| formula | symmetry | case | theory | remark | result | experiment |
|---|---|---|---|---|---|---|
| InGeO3 | P-31m | V_O center | DD-RSH-CAM | - | (+2/+1) charge transition level above the VBM 2.18 eV; (+2/+1) charge transition level below the CBM 1.90 eV; (+1/0) charge transition level above the VBM 2.26 eV; (+1/0) charge transition level below the CBM 1.82 eV | - |
| CsWCl6 | C2/c | (133) surface, outermost layer 2 Cl (out of CsWCl6), subsurface CsWCl4 (out of CsWCl6) and CsWCl6 | r2SCAN+U+rVV10 | - | displacement of surface chlorine atoms away from the middle of the slab 0.01 angstrom | - |
| Sr2Pt2Ge | Fdd2 | (010) surface, ending in half a plane of Ge over Sr | r²SCAN | - | surface formation energy 0.9 J/m² | - |
| NiV2S4 | C2/m | (40-1) surface, outermost layer half a layer of NiS2, subsurface V | r²SCAN | - | displacement of surface nickel atoms away from the middle of the slab -0.44 angstrom; displacement of surface sulfur atoms away from the middle of the slab 0.01 angstrom | - |
| 2H-WSe2 | - | Zn_W center | DD-RSH-CAM | further charges may be stable | E_ZPL (electron capture, initial charge 0) 1.14 eV; Franck–Condon shift for electron capture at charge 0 0.05 eV; free-to-bound emission peak (radiative electron capture, initial q = 0) 1.09 eV; emission bandwidth at 300 K for electron capture by a center of charge 0 0.12 eV | - |
| 3R-MoS2 | R3m | W_Mo center, growth conditions giving the lowest defect formation energy | r2SCAN+rVV10 with HSE06 band edges | further charges may be stable | formation energy (charge 0, Fermi level at VBM) 0.03 eV | - |
| Ba2Sb2O7 | Imma | (101) surface, outermost layer 2 O, subsurface 2 O and BaSb3 and, on the other side, outermost layer 2 O, subsurface O | r²SCAN | - | mean E_surf 1.20 J/m²; tensile surface stress averaged over both faces and all in-plane directions 1.2 N/m | - |
| In3CrF6 | R-3 | (11-20) surface, ending in In over In, 4 F, In and F | r2SCAN+U | - | displacement of surface indium atoms away from the middle of the slab -1.10 angstrom | - |
| rhombohedral Sb2Te3 | R-3m | Ti_i center, growth conditions giving the lowest defect formation energy | r2SCAN+rVV10 with HSE06 band edges | further charges may be stable | formation energy with the Fermi level at midgap 2.03 eV | - |
| C14 ErMg2 | - | (10-11) surface, outermost layer half a layer of Mg, subsurface 2 Mg | r²SCAN | - | surface formation energy 1.0 J/m² | - |
| CaVO3 | P-1 | (010) surface, outermost layer O, subsurface Ca, from the bulk band edges | HSE | - | electron affinity (EA) 0.9 eV | - |
| TmNiC2 | Amm2 | (111) surface, outermost layer C, subsurface C and Tm | r²SCAN | - | work function 3.5 eV | - |
| Nb0.75Mn0.25B2 | P6/mmm | random alloy | r²SCAN | - | volume 9 Å³ per atom | - |
| TlTaS3 | Pnma | Ta_i center | HSE | further charges may be stable | (+5/+4) charge transition level above the VBM 0.98 eV; (+5/+4) charge transition level below the CBM 0.11 eV; (+4/+3) charge transition level above the VBM 1.02 eV; (+4/+3) charge transition level below the CBM 0.07 eV; (+3/+2) charge transition level above the VBM 1.05 eV; (+3/+2) charge transition level below the CBM 0.04 eV | - |
| C4H6DyFO6 | C2/m | (110) surface, ending in O over DyHO, from the bulk band edges | r2SCAN+rVV10 | 4f levels left out | VBM depth below vacuum 7.6 eV | - |
| AlSiO3 | P-31m | H_i center | r2SCAN with HSE06 band edges | - | (+1/-1) charge transition level above the VBM 3.68 eV; (+1/-1) charge transition level below the CBM 3.13 eV | - |
| Ca3PtZn3 | C2/m | - | r²SCAN | - | total DOS at the Fermi energy calculated with SOC 0.56 per eV per atom; binding energy per atom relative to free atoms (SOC included) 2.76 eV atom⁻¹ | - |
| wurtzite GaN | P63mc | Hf_Ga center, growth conditions giving the lowest defect formation energy | r2SCAN with HSE06 band edges | further charges may be stable | formation energy with the Fermi level at midgap 0.35 eV | - |
| K3HoV2O8 | P-3m1 | (01-12) surface, outermost layer O, subsurface KO | r²SCAN | - | surface formation energy 0.5 J/m² | - |
| Sc4Te4Se | C2/m | (31-2) surface, outermost layer Sc, subsurface Sc2Te4Se | r2SCAN+rVV10 | - | surface formation energy 0.5 J/m² | - |
| Y4.5Sc1.5WO12 | R-3 | disordered solid solution | r²SCAN | - | formation energy -3.6 eV atom⁻¹ | - |
| Cs2LiLuCl6 | Fm-3m | (100) surface, outermost layer half a layer of Cs2Cl2, subsurface LiLuCl4 | r2SCAN+rVV10 | - | surface formation energy 0.3 J/m² | - |
| CuInS2 | Pna21 | (100) surface, ending in CuInS over S, from the bulk band edges | HSE | - | electron affinity (EA) 4.5 eV | CuInS2 (chalcopyrite, I-42d): electron affinity = 4.04 eV |
| ZrxHf1−xGe2 (x = 0.25) | Cmcm | disordered solid solution | r²SCAN | - | energy of mixing -0.1 meV/atom; mixing enthalpy interaction parameter -0.002 eV per shared site; ρ_calc 9.33 g cm⁻³; (V − V_Vegard)/V_Vegard 0.0 % | - |